| Compound | Symmetry | Case | Functional | Remark | Result |
|---|---|---|---|---|---|
| orthorhombic ZrRuSi | Pnma | +2.4% uniaxial strain along [001], other dimensions held | r²SCAN | - | mean nearest-neighbour distance 2.577 Å; distance from ruthenium to the closest atom in its first coordination shell 2.443 Å; d_max from Ru to its first coordination shell 2.559 Å |
| monoclinic Al2Se3S2 | Cm | +2% uniaxial strain along [010], other dimensions held | HSE06 | - | mean nearest-neighbour distance 2.336 Å; distance from selenium to the closest atom in its first coordination shell 2.455 Å; d_max from Se to its first coordination shell 2.849 Å |
| Sb8Se9 | R-3m | +2% biaxial strain in the (0001) plane, other dimensions held | r2SCAN+D3(BJ) | - | mean nearest-neighbour distance 2.859 Å; distance from selenium to the closest atom in its first coordination shell 2.811 Å; d_max from Se to its first coordination shell 3.024 Å |
| tetragonal Ba2YFe3O8 | P4/mmm | -2.25% biaxial strain in the (100) plane, other dimensions held | r²SCAN | - | mean nearest-neighbour distance 2.066 Å; distance from oxygen to the closest atom in its first coordination shell 1.836 Å; d_max from O to its first coordination shell 2.142 Å |
| Ta5In3 | Cmmm | on the lattice of Zr5In3 | r²SCAN | - | mean nearest-neighbour distance 3.091 Å; mean bond length between the Ta site and its 12 nearest neighbours 3.151 Å |
| Nb12As3P | Fm-3 | on the lattice of V12As3P | r²SCAN | - | mean nearest-neighbour distance 2.404 Å; mean bond length between the Nb site and its 14 nearest neighbours 2.722 Å |
| trigonal RuNiAl | P3m1 | on the lattice of CoNiAl | PBEsol | - | mean nearest-neighbour distance 2.449 Å; mean bond length between the Ru site and its 12 nearest neighbours 2.575 Å |
| Ti3Nb3Pb2 | R32 | on the lattice of Ti3Nb3Pt2 | r²SCAN | - | mean nearest-neighbour distance 2.616 Å; mean bond length between the Pb site and its 12 nearest neighbours 2.849 Å |
| trigonal CaTlO6I | P312 | on the lattice of BaTlO6I | HSE06 | - | mean nearest-neighbour distance 2.022 Å; mean bond length between the Ca site and its 6 nearest neighbours 2.664 Å |
| tetragonal SrMoFeP2 | I-4m2 | spins up-up-down | PBEsol | - | mean nearest-neighbour distance 2.513 Å |
| orthorhombic Ni3Au2AgIn2 | Amm2 | on the lattice of Ni3Au2AgBi2 | r²SCAN | - | mean nearest-neighbour distance 2.690 Å; mean bond length between the In site and its 12 nearest neighbours 2.971 Å |
| triclinic MnGe2O5 | P-1 | on the lattice of HgGe2O5 | r²SCAN | - | mean nearest-neighbour distance 1.838 Å; mean bond length between the Mn site and its 7 nearest neighbours 2.396 Å |
| Ga2O3 | Pnma | on the lattice of Sc2O3 | HSE06 | - | mean nearest-neighbour distance 1.868 Å; average first-shell bond length around the Ga site 2.331 Å |
| CoRhNi10 | I4/mmm | +2.25% shear strain between [001] and [110] | r²SCAN | - | mean nearest-neighbour distance 2.448 Å; distance from cobalt to the closest atom in its first coordination shell 2.484 Å; d_max from Co to its first coordination shell 2.566 Å |
| VRh | Pmma | on the lattice of TaRh | r²SCAN | - | mean nearest-neighbour distance 2.741 Å; mean bond length between the V site and its 12 nearest neighbours 2.810 Å |
| PbMgSe2 | Pmc21 | on the lattice of PbCdSe2 | HSE06 | - | mean nearest-neighbour distance 2.651 Å; mean bond length between the Mg site and its 4 nearest neighbours 2.602 Å |
| tetragonal ErTiSi | P4/nmm | +2.4% biaxial strain in the (110) plane, other dimensions held | PBEsol | - | mean nearest-neighbour distance 2.766 Å; distance from silicon to the closest atom in its first coordination shell 2.681 Å; d_max from Si to its first coordination shell 3.345 Å |
| CaPtO3 | Cmcm | +0.75% shear strain between [100] and [010] | r²SCAN | - | mean nearest-neighbour distance 2.085 Å; distance from oxygen to the closest atom in its first coordination shell 2.019 Å; d_max from O to its first coordination shell 2.056 Å |
| rhombohedral Zr3O | R-3c | +3% biaxial strain in the (11-20) plane, other dimensions held | r²SCAN | - | mean nearest-neighbour distance 2.301 Å; distance from zirconium to the closest atom in its first coordination shell 2.289 Å; d_max from Zr to its first coordination shell 2.339 Å |
| rhombohedral La4Sn3 | R-3 | on the lattice of La4Zn3 | r²SCAN | - | mean nearest-neighbour distance 3.180 Å; mean bond length between the Sn site and its 14 nearest neighbours 3.552 Å |
| monoclinic C2H6Hg | P21/c | +2.25% shear strain between [001] and [010] | HSE06+D3 | - | mean nearest-neighbour distance 1.204 Å; distance from mercury to the closest atom in its first coordination shell 2.105 Å; d_max from Hg to its first coordination shell 2.107 Å |
| orthorhombic TaMnNi5Rh | Pmmm | +1.6% uniaxial strain along [010], other dimensions held | r²SCAN | - | mean nearest-neighbour distance 2.550 Å; distance from manganese to the closest atom in its first coordination shell 2.583 Å; d_max from Mn to its first coordination shell 2.609 Å |
| TlCoCrO6 | P312 | on the lattice of TlIrCrO6 | r²SCAN | doubtful: the cells may be in different spin or electronic states, so their differences needn't come from the stated change | mean nearest-neighbour distance 1.924 Å |
| rhombohedral Pb3Si3C8 | R3m | on the lattice of Ge3Si3C8 | r²SCAN | - | mean nearest-neighbour distance 1.800 Å; mean bond length between the Pb site and its 4 nearest neighbours 2.050 Å |
| orthorhombic LuCrB4 | Cmmm | on the lattice of ScCrB4 | r²SCAN | - | mean nearest-neighbour distance 1.930 Å; mean bond length between the Lu site and its 14 nearest neighbours 2.601 Å |
| CdPb3Zn2O6 | Cmm2 | on the lattice of CdSn3Zn2O6 | r2SCAN+rVV10 | - | mean nearest-neighbour distance 2.066 Å; mean bond length between the Pb site and its 4 nearest neighbours 2.289 Å |
| tetragonal MnAg3 | P4/mmm | +1.2% shear strain between [110] and [001] | PBEsol | - | mean nearest-neighbour distance 2.830 Å; distance from manganese to the closest atom in its first coordination shell 2.830 Å; d_max from Mn to its first coordination shell 2.863 Å |
| tetragonal CaSn2Cd3O6 | P4mm | on the lattice of CaSn2Zn3O6 | r2SCAN+D3(BJ) | - | mean nearest-neighbour distance 2.130 Å; mean bond length between the Cd site and its 4 nearest neighbours 2.156 Å |
| rhombohedral Zr2NiGa3 | R-3m | on the lattice of Zr2AuGa3 | r²SCAN | - | mean nearest-neighbour distance 2.785 Å; mean bond length between the Ni site and its 6 nearest neighbours 2.640 Å |
| rhombohedral K2NaYCl6 | R-3 | +3% biaxial strain in the (0001) plane, other dimensions held | HSE06 | - | mean nearest-neighbour distance 2.793 Å; distance from sodium to the closest atom in its first coordination shell 2.919 Å; d_max from Na to its first coordination shell 2.919 Å |
| monoclinic Ti2VS3Se3 | Cm | on the lattice of Mo2VS3Se3 | rev-vdW-DF2 | - | mean nearest-neighbour distance 2.413 Å; mean bond length between the Ti site and its 6 nearest neighbours 2.490 Å |
| rhombohedral Cd2Zn3S3Se2 | R3m | +2.4% uniaxial strain along [0001], other dimensions held | PBEsol | - | mean nearest-neighbour distance 2.413 Å; distance from zinc to the closest atom in its first coordination shell 2.336 Å; d_max from Zn to its first coordination shell 2.471 Å |